- tetragonal hafnium nickel phosphide HfNi4P2 in P4_2/mnm, no. 136, neutral Va_P, 28-atom cell, from the pure elements: HSE06 (remark: doubtful: it includes the strain energy of another functional's geometry) energy of formation 3.67 eV
- rhombohedral gallium fluoride GaF3 in R-3c, no. 167, neutral Va_F, 32-atom cell, F-rich: SevenNet-l3i5 (machine-learned potential) energy of formation 4.62 eV
- monoclinic P1 S1 Zr1 in C2/m, no. 12, neutral N_i, 30-atom cell, from the pure elements: LDA (remark: doubtful: it includes the strain energy of another functional's geometry) energy of formation -0.53 eV
- monoclinic titanium nickel silicide TiNi3Si4 in Pm, no. 6, neutral Va_Si (site 2 of 4), 32-atom cell, from the pure elements: r2SCAN+rVV10 energy of formation 0.61 eV
- triclinic Al1 As4 Ga6 Sb3 in P1, no. 1, neutral Ga_Sb (site 3 of 3), 28-atom cell, from the pure elements: HSE06 (remark: doubtful: it includes the strain energy of another functional's geometry) energy of formation 1.79 eV
- monoclinic ordered HfSe1.5Te0.5 in P2/m, no. 10, neutral O_i, 24-atom cell, from the pure elements: r2SCAN+D3(BJ)-ATM energy of formation -2.12 eV
- hexagonal Ca-Fe-Ni compound CaFe2Ni3 in P6/mmm, no. 191, neutral Va_Ni, 36-atom cell, from the pure elements: r2SCAN+rVV10 energy of formation 2.02 eV
- monoclinic C3 N4 Zr8 in C2/m, no. 12, neutral Va_C (site 1 of 2), 30-atom cell, from the pure elements: r2SCAN energy of formation 2.23 eV